Computed values

We ran rev-vdW-DF2//r2SCAN+rVV10 on the reaction Hf(acac)* + F* + Hacac(g) → Hf(acac)2* + HF(g) at a top Hf atom (originally bonded to 6 F) on HfF4(100) (1.52 nm² cell) (remark: not checked against measurements; a state may be metastable) and found that its reaction energy of ligand uptake is 0.07 eV. When SiI4 adsorbed on a free monolayer of MoS2 (coverage 0.72 per nm², intact) is calculated with ωB97M-V//r2SCAN+rVV10 (remark: not checked against measurements), the adsorption energy, negative when adsorption is favourable is -0.70 eV. When Li on Al's site next to O on N's site in wurtzite AlN (P63mc) (in its lowest form at each charge) is calculated with hybrid DFT (HSE06) (remark: not checked against measurements), the acceptor ionization energy (0/1-) is 1.23 eV, the shift per unit pressure of the (0/-1) defect level measured from the valence band edge, E_T − E_V is -2 meV/GPa and the pressure coefficient of the depth of the (0/-1) charge transition level below the conduction band edge is 45 meV/GPa. When the aqueous cleavage of the Si-N bond of Si(NH2)2-NH in the ring Si(NH2)2NH(SiH2NH)2 (a cluster model of silicon nitride) by HF (3 further explicit waters, etchant at 1 mol/L, associative path) is calculated with ωB97M-V/C-PCM//B3LYP-D4 (remark: this method missed its lab check; probably overstates the barrier, as another protonated group would leave first; ωB97M-V's Si-N barriers are far below those from measured etch rates), the effective activation Gibbs energy at 25 °C (maximum rise above the lowest preceding minimum, reactants included) is 44.1 kJ/mol and the log10 of the Eyring rate constant per bond (s⁻¹) at 25 °C and 1 M etchant is 5.1.